Simulation summary

compound & system & method & remark & result \\
\hline
Ruddlesden-Popper-type Sr$_{5}$Ti$_{4}$O$_{13}$ with 2 La and 2 Sc substituting for Sr and Ti, respectively, per 2 formula units & lowest arrangement found, stress-free, space group P-1, the ideal Ruddlesden-Popper cell's axes a ≤ b, single domain at 0 K and fixed strain & LDA & the same calculation in r2SCAN+rVV10 missed its lab check & lowest principal static permittivity 29.7; middle principal static permittivity 85.0; highest principal static permittivity 103 \\
a-InZnO (In:Zn = 5:1) & In atom (bonded to 6 O; 2.52 Å from the defect) at interstitial H (charge -1; as a hydroxyl; nearest metals Zn at 2.4 Å, Zn at 2.4 Å, Zn at 2.5 Å, In at 2.5 Å and In at 3.1 Å) & r2SCAN & such values missed their lab check, which had only other elements; a learned potential made the glass; metals trap two of the electrons, and in HSE06 such forms are almost never as stable as charge +1; includes a lasting rearrangement of the glass & quadrupole coupling C_Q of ¹¹⁵In -151 MHz; field-gradient asymmetry η 0.51 \\